Computed values

Compound	Symmetry	Theory	Result
La<sub>4</sub>As<sub>2</sub>O<sub>4</sub>S<sub>5</sub>	#1	r2SCAN shifted to the HSE06 gap	refractive index at long wavelengths 2.42; electronic permittivity 5.85; refractive index at 589 nm 2.57; birefringence at long wavelengths 0.176; birefringence at 589 nm 0.214; onset of direct absorption at 1 per μm 2.75 eV
C<sub>18</sub>H<sub>14</sub>O<sub>4</sub>	#2	r2SCAN+rVV10 shifted to the HSE06 gap	refractive index at long wavelengths 1.83; electronic permittivity 3.36; refractive index at 589 nm 1.91; birefringence at long wavelengths 0.482; birefringence at 589 nm 0.581; Abbe number 12
RbCu3Se2	P-3m1	r2SCAN+rVV10 shifted to the HSE06 gap	refractive index at long wavelengths 2.32; electronic permittivity 5.37; refractive index at 589 nm 2.58; birefringence at long wavelengths 0.224; birefringence at 589 nm 0.454; onset of direct absorption at 1 per μm 2.56 eV
Li4BiNiO6	C2	r2SCAN+U shifted to the HSE06 gap	refractive index at long wavelengths 2.12; electronic permittivity 4.51; refractive index at 589 nm 2.26; birefringence at long wavelengths 0.214; birefringence at 589 nm 0.263; onset of direct absorption at 1 per μm 2.38 eV